Task: estimate the PBEsol result for Cl substituting for Al at the Σ5 (310)[001] symmetric tilt grain boundary in L12 Al3Sc (0.95 solute atoms per nm²) (remark: not checked against measurements).
Answer: ΔE_seg, most stable site, referenced to the like site in bulk Al3Sc (negative for binding) -1.90 eV